DFT results

| Crystal | Case | Functional | Remark | Result |
|---|---|---|---|---|
| polar o-phase (Pca21) HfO2 (100) film with 8 layers of metal ions and vacuum on both sides | polar axis along c, in-plane lattice parameters relaxed, areas refer to the as-cut cell, clean surfaces | r2SCAN+rVV10 | not checked against measurements | cation Bader charge averaged over cation layer 1 on both sides (layer 1 = outermost) 2.59 e; cation Bader charge averaged over cation layer 2 on both sides (layer 1 = outermost) 2.65 e; cation Bader charge averaged over cation layer 3 on both sides (layer 1 = outermost) 2.66 e; cation Bader charge averaged over cation layer 4 on both sides (layer 1 = outermost) 2.66 e |
| clean Cu(111) | reaction MoCl5 → MoCl5* (between the inhibitors) at a full inhibitor layer of butanethiol (bound by BuSH → C4H9S* + ½ H2; 6.1 per nm²), less one molecule per cell,, in-plane cell area 1.48 nm² | optB88-vdW//r2SCAN+rVV10 | not checked against measurements | final-state energy with products adsorbed, relative to reactants at infinite separation -1.29 eV |
| c-elemental silicon | oxygen–carbon defect pair (O_i–C_i), charge 0, Cs symmetry, local vibrational mode: the 2nd highest of 5 | r²SCAN | - | fraction of the mode's kinetic energy localized on the defect's C atom 0.72; fraction of the mode's kinetic energy on a Si atom 1.76 Å from the defect's C atom 0.18; fraction of the mode's kinetic energy on a Si atom 1.78 Å from the defect's C atom 0.09; angle between ⟨100⟩ and the displacement of the defect C atom 21 deg |
| (0001)-oriented α-Al2O3 with a hydroxylated surface (15.3 bridging OH sites/nm²) | band of the antisymmetric deformation of SiH3 bonded to O (2 modes per cell) at the reacting site after the step O-H* + SiH3(NSi2H6) → O-SiH3* + disilazane, 1.4 nm² per periodic cell | r2SCAN+rVV10 | not checked against measurements; the product may have lower forms | IR band intensity per simulation cell (electric field along the surface normal) 41 km/mol |